Formula  Space group  Case  Method  Remark  Result
disilicon dinitride oxide (Si₂N₂O)  Cmc2₁  B atom occupying a Si lattice site paired with a C atom occupying a N lattice site (B_Si–C_N), charge 0, atom: Si with 1 O at 1.62 Å, 2 N at 1.71 to 1.72 Å and 1 C at 1.87 Å, 1.9 Å from the defect  HSE06 ΔSCF on r2SCAN geometries  such values missed their lab check; the frozen core may make Si's shifts 10 to 20% too large  core-level Si 2p binding-energy shift (relative to the perfect crystal) -0.11 eV
vacant O site near the boundary between SiO₂ and GaN(11̄00)  -  2-coordinated site (all Si) in amorphous SiO₂, 3.9 Å away from interface 1  DFT-HSE06  one site in one model; this method missed its lab check  transition level above valence band of GaN (+2/0) 0.93 eV; transition level below conduction band of GaN (+2/0) 2.28 eV; transition level above valence band of amorphous SiO2 (+2/0) 1.94 eV; transition level below conduction band of amorphous SiO2 (+2/0) 5.53 eV
gas-phase dissociative electron attachment e⁻ + VCl3(OtBu) → VCl2(OtBu)⁻ + Cl  -  -  B2GP-PLYP-D3(BJ)//ωB97X-D3(BJ)  not checked against measurements  thermochemical threshold energy at 0 K 1.47 eV
α-cristobalite SiO2(101) with 4.9 single silanols per nm²  -  etch step (*CH2)SiF(CH3)2 + HF(g) → *CH3 + SiF2(CH3)2(g) (HF breaking the last Si-C back bond), 1.63 nm² cell  HSE06-D3(BJ)//r2SCAN+rVV10 with a CCSD(T) cluster correction  not checked against measurements  adsorption energy before reaction (negative if bound) -0.29 eV; reaction energy (from the separated reactants to the separated products) -1.10 eV; reaction energy (from the separated reactants to the adsorbed products, before desorption) -1.51 eV; desorption energy of the gaseous product 0.41 eV